Simulation summary

With DFT (PBEsol), we obtain for Cs2Li4Br5Cl (I-42m, tetragonal) (applied [100]–[001] shear of +1.2%) a static dielectric constant ε0 of 6.0. With DFT (PBEsol), we obtain for BaSrMgMoO6 (F-43m, cubic) a static dielectric constant ε0 of 32.4.